MGGAC gives a Pb-for-Tl substitution in rhombohedral Na<sub>2</sub>YTlBr<sub>6</sub> in #146 (1-in-4 replacement) a net spin moment of the cell of 0.997 μB and a largest spin moment on one atom of 0.379 μB.